Computed values

Crystal; Symmetry; Case; Functional; Remark; Result; lab value
Fe3O4; I4_1/amd, no. 141; -; HISS; -; "density of states within about 0.4 eV of the Fermi level 0.168 states/eV per atom; spin polarisation near the Fermi level -100 %; largest spin moment on one atom 4.071 μB"; Fe3O4 (Fd-3m): ordered moment 4 μB (powder, for Fe, 298 K, A (tetrahedral) site, room temperature uncertain)
FeC6Sn2N6; P-3; -; HSE12s+SOC; -; mean electron mass 1.45 m_e; -
Sc3Ru3ZnGa8; Pm-3m, no. 221; far configuration; PET-MAD-S 1.6 (machine-learned potential); doubtful: the cell, or its vacuum, may be too small for this result; interaction energy of the pair (negative for attraction) 0.271 eV; -
MgRhSb(110) surface; F-43m, no. 216; 8.7 Å thick layer; DFT-r2SCAN; -; "mean distance to the nearest neighbour 2.596 Å; distance between the film's outermost nuclei 6.568 Å; shortest distance between two atoms 2.576 Å"; -